DFT results

SiO2 on (110)-oriented Si, O atom (bonded to 2 Si at 1.62 to 1.63 Å with an angle of 146°; 5.5 Å into the amorphous SiO2 from the interface) in a stack by HSE (remark: one small model of the interface) => intrinsic-atomic-orbital (IAO) charge of O (ground state) -0.91 e
HfSiO4 on (001)-oriented Si, O atom (bonded to 2 Si at 1.70 to 1.72 Å and 1 Hf at 2.47 Å; 0.2 Å into the amorphous HfSiO4 from the interface) in a stack by HSE (remark: one small model of the interface) => intrinsic-atomic-orbital (IAO) charge of O (ground state) -0.87 e
amorphous HfO2 on amorphous SiO2, O atom (bonded to 3 Hf at 2.00 to 2.08 Å; 2.4 Å from the defect's centre; 5.1 Å into the amorphous HfO2 from the interface) at an O vacancy (charge 0; 5.5 Å into the amorphous HfO2 from the interface) in a stack by HSE (remark: one small model of the interface) => intrinsic-atomic-orbital (IAO) charge of O (ground state) -0.71 e
nitrided SiO2 film on the polar 4H-SiC surfaces, O atom (bonded to 1 C at 1.44 Å and 1 Si at 1.63 Å with an angle of 133°; 0.7 Å into the amorphous SiO2 from the interface at the C face (000-1) of 4H-SiC) in a stack by HSE (remark: one small model of the interface) => intrinsic-atomic-orbital (IAO) charge of O (ground state) -0.68 e